DFT results

ruthenium at the Σ7 (321)[$\bar{1}$11] symmetric tilt grain boundary in fcc iridium, Ir substitutional site, 3.5 Å off the boundary plane, 1 solute/0.83 nm² by r2SCAN (remark: this method missed its lab check) => impurity segregation energy with respect to the substitutional position in bulk Ir (negative = attractive) 0.03 eV